DFT results

r2SCAN+D4 gives the (021) surface plane of Te₅Ti (space group #63) a surface formation energy of 0.21 J/m². r2SCAN gives CdP₄Si₂Zn (space group #82) a theoretical lowest direct bandgap of 1.71 eV.